CHC(O)CHCO* → CC(O)CHCO* + H* on Ru(10-11) / r2SCAN+rVV10//rev-vdW-DF2 (remark: the same calculation in rev-vdW-DF2 missed its lab check) / reaction barrier measured from the adsorbed reactant 0.47 eV
reaction Ir(C2H4)2(acac)* → Ir(C2H4)(acac)* + C2H4* on Ir(211), acac: acetylacetonate / rev-vdW-DF2 (remark: this method missed its lab check; it probably has a faster way to split; DFT didn't follow the whole path) / reaction barrier measured from the adsorbed reactant 0.22 eV / transition-state energy relative to the gas-phase reactant -2.98 eV
reaction Mo(C6H6)* → Mo(cyclo[CCHCHCHCHCH])* + H* on Si-terminated tetragonal MoSi2(112) / optB88-vdW//rev-vdW-DF2 (remark: the same calculation in rev-vdW-DF2 missed its lab check) / reaction barrier measured from the adsorbed reactant 1.93 eV
the reaction AlH2Cl* → AlHCl* + H* on Mo(110) / rev-vdW-DF2 (remark: this method missed its lab check) / reaction barrier measured from the adsorbed reactant 0.02 eV / transition-state energy relative to the gas-phase reactant -3.07 eV
reaction Ti(HN(CH3)2)(N(CH3)2)N* → Ti(N(CH3)2)N* + HN(CH3)2* on N/Ti-terminated TiN(100) / r2SCAN+rVV10//rev-vdW-DF2 (remark: the same calculation in rev-vdW-DF2 missed its lab check) / reaction barrier measured from the adsorbed reactant 1.08 eV
formation of Ta(HCl)(NH2)Cl3* from Ta(NH3)Cl4* on the N-terminated (10-11) facet of ε-phase TaN / optB88-vdW//rev-vdW-DF2 (remark: the same calculation in rev-vdW-DF2 missed its lab check; only an estimate, as no saddle converged; further bonds break past the saddle) / reaction barrier measured from the adsorbed reactant 1.85 eV
surface reaction Rh(C2H5)(PF3)2_ads → Rh(C2H4)(PF3)2_ads + H_ads on RhAl(110), Al/Rh termination / RPBE//rev-vdW-DF2 / reaction barrier measured from the adsorbed reactant 0.91 eV
the reaction CH2CCHC* → CH2CCC* + H* on Ni/Si-terminated NiSi(111) / optB88-vdW//rev-vdW-DF2 (remark: the same calculation in rev-vdW-DF2 missed its lab check) / reaction barrier measured from the adsorbed reactant 1.57 eV
CH2CHCHCO* → CHCHCHCO* + H* on Rh(111) / RPBE//rev-vdW-DF2 / reaction barrier measured from the adsorbed reactant 0.71 eV / transition-state energy relative to the gas-phase reactant -0.73 eV
CHCC(a) → CH(a) + C2(a) at the Si-terminated CoSi2(111) surface / optB88-vdW//rev-vdW-DF2 (remark: the same calculation in rev-vdW-DF2 missed its lab check) / reaction barrier measured from the adsorbed reactant 1.24 eV
cleavage of chlorine from surface-bound SiClN(CH3)2, with SiN(CH3)2 and Cl both staying adsorbed, on C54-TiSi2(111) terminated by silicon / rev-vdW-DF2 (remark: this method missed its lab check) / reaction barrier measured from the adsorbed reactant 0.59 eV
elementary step SiHCH3* + * → CH3* + SiH* on Cu(111) / rev-vdW-DF2 (remark: this method missed its lab check) / reaction barrier measured from the adsorbed reactant 1.20 eV